First-principles data

Au₄SnPbSb₄ [C2/m]
functional: optPBE-vdW
density of states within about 0.4 eV of the Fermi level: 0.483 states/eV per atom

Bi3O4Br [P4/mmm]
functional: GGA-PBEsol
lowest optical phonon at the zone centre (negative if imaginary): 55.23 cm⁻¹
mean electronic relative permittivity: 6.864
onset of strong absorption (10 per μm): 2.977 eV
reflectance at 589 nm: 25.01 %
refractive index at 589 nm: 3.000
extinction coefficient at 589 nm: 0.041

Ni₂In [Fd3̄m], in the Cu₂In lattice
functional: PET-OMat-S (machine-learned potential)
lowest optical phonon at the zone centre (negative if imaginary): 58.49 cm⁻¹

InAl₄SbAs₄ [Imm2]
functional: HSE06
lowest optical phonon at the zone centre (negative if imaginary): 54.91 cm⁻¹

TaPO5 [P4/nmm]
functional: HSE12s
calculated smallest direct gap: 6.171 eV

Ta₃W [Pm3̄n]
functional: HSE06
calculated band gap: 0.00 eV

Ba₂AlAu [Amm2], in the Ba₂MgAu lattice
functional: GGA-PBEsol
density of states within about 0.2 eV of the Fermi level: 0.928 states/eV per atom
mean Fermi velocity: 2.658 10⁵ m/s
Drude plasma energy (mean over directions): 2.436 eV
resistivity times mean free path, ρλ (mean over directions): 27.75 10⁻¹⁶ Ω m²

MgCu₂SiS₂Te₂ [C2]
functional: GGA-PBEsol
remark: doubtful
static permittivity: 11.4

Co₄Ti₃Al [Im3̄m]
functional: GGA-PBEsol
lowest optical phonon at the zone centre (negative if imaginary): 145.0 cm⁻¹

La₃ZnIn₂ [P4/mmm]
functional: GGA-PBEsol
elastic constant C33: 66.24 GPa
elastic constant C44: 39.63 GPa
Poisson's ratio (Hill average): 0.306
longitudinal speed of sound in a polycrystal: 3.431 km/s
transverse speed of sound in a polycrystal: 1.812 km/s
elastic Debye temperature: 198.7 K

Ga₄Te₃Se₃ [P1], at 6 GPa
functional: r²SCAN
lowest optical phonon at the zone centre (negative if imaginary): 44.71 cm⁻¹
mean electronic relative permittivity: 9.024
long-wavelength refractive index (mean over directions): 3.004

RhCuAl6 [Fm-3m]
functional: HSE06
remark: without LO-TO splitting
top optical phonon: 395 cm⁻¹

Zn₅S₄Te [R3m]
functional: GGA-PBEsol
remark: doubtful
mean lattice thermal conductivity at 300 K: 9.486 W/(m K)
lattice thermal conductivity along the c axis at 300 K: 5.983 W/(m K)
mean lattice thermal conductivity at 300 K with a single isotope of each element: 9.884 W/(m K)

Sc₂GeSb [R3̄m]
functional: r²SCAN
density of states within about 0.2 eV of the Fermi level: 0.531 states/eV per atom
mean Fermi velocity: 5.272 10⁵ m/s

BeCd₃S₂Se₂ [R3m], (101̄0) biaxial strain, ε = +0.5%
functional: GW (G₀W₀@r2SCAN)
calculated band gap: 1.88 eV

SnPbGe₃Si₃ [Pm], (001) biaxial strain, ε = +0.8%
functional: r²SCAN
volume: 25.4 Å³ per atom

FeCo₅ [P6̄2m]
functional: PBEsol+SOC
density of states within about 0.4 eV of the Fermi level: 1.303 states/eV per atom
largest spin moment on one atom: 2.358 μB
largest orbital moment on one atom, in size: 0.081 μB
energy of mixing from Co and Fe in the P63/mmc structure: 34.64 meV/atom

LuSeF [Cmcm]
functional: LDA
remark: doubtful: it includes the strain energy of another functional's geometry
energy relative to the P4/nmm structure: 13.24 meV/atom

InGaBi₂S₂ [Cm], +3.38% shear, axes [001] and [010]
functional: SevenNet-0+D3(BJ) (machine-learned potential)
remark: without LO-TO splitting
top optical phonon: 278 cm⁻¹

Ti4AgAl3 [I4/mmm], on the lattice of Sc4AgAl3
functional: r²SCAN
mean distance to the nearest neighbour: 2.933 Å
mean distance from the Ti site to its 8 nearest neighbours: 2.943 Å

SnSi₄Ge₂C [Cm], (001) plane strained biaxially by -4.5%, remaining dimensions unchanged
functional: LDA
energy relative to the unstrained cell: 55.61 meV/atom
mean in-plane stress, positive in tension: -11.83 GPa

Ag₂InAlSe₄ [I4̄]
functional: HSE06
lowest optical phonon at the zone centre (negative if imaginary): 31.16 cm⁻¹

BaAgAl₃ [I4mm], in the BaAgGa₃ lattice
functional: optB88-vdW
calculated band gap: 0.00 eV

Mo5RhAl2 [P-4m2]
functional: SevenNet-0 (machine-learned potential)
bulk modulus: 237 GPa

CrFe2I6 [C2/m]
functional: HSE06
remark: doubtful
calculated band gap: 1.15 eV

Nb₂TiAu₂ [I4/mmm]
functional: GGA-PBEsol
remark: without LO-TO splitting
top optical phonon: 269 cm⁻¹

Au₇Cu [Fm3̄m]
functional: GGA-PBEsol
resistivity at 300 K: 3.7 μΩ cm

RhPdZnIn [Cmm2]
functional: HSE06
volume: 15.3 Å³ per atom

MoNi₂P₂ [P3̄m1]
functional: mBEEF
remark: doubtful: the average over energy may be far from the value at the Fermi level itself, and can even change the other way
density of states within about 0.2 eV of the Fermi level: 0.295 states/eV per atom

SrAgSi₃ [I4mm], (110) biaxial strain, ε = -1.2%
functional: HSE06
volume: 19.5 Å³ per atom

NiZnGa [Amm2]
functional: HSE12s
calculated band gap: 0.00 eV

Sr4Pd4Sb3As [Imm2]
functional: HSE06
remark: doubtful
density of states within about 0.4 eV of the Fermi level: 0.447 states/eV per atom